{"compound": "anatase TiO2(101) with 7.8 HBr per nm² adsorbed on the clean surface", "system": "surface area of 1.16 nm² per cell", "method": "r²SCAN+rVV10", "remark": "a rebuilt layer, which a real surface needn't reach; from a provisional projection", "average H–O ICOHP of added H bonded to 1 O [eV]": -8.99, "ICOBI_avg (H–O) for added H with 1 H–O bonds": 0.72}
{"compound": "(-111) surface of monoclinic HfO2, bare at first, then loaded with 5.3 HCl per nm²", "system": "surface area of 1.31 nm² per cell", "method": "r²SCAN+rVV10", "remark": "a rebuilt layer, which a real surface needn't reach; from a provisional projection", "average H–O ICOHP of added H bonded to 1 O [eV]": -8.87, "ICOBI_avg (H–O) for added H with 1 H–O bonds": 0.73}